First-principles data

Formula	Symmetry	System	Method	Shortest Al-As distance (among the unstrained crystal's neighbours, at the highest stress) [Å]	Longest Al-As distance (among the unstrained crystal's neighbours, at the highest stress) [Å]
cubic aluminum arsenide	F-43m	pure shear stress on the (111) plane in the [1-10] direction	DFT (r2SCAN)	2.42	2.54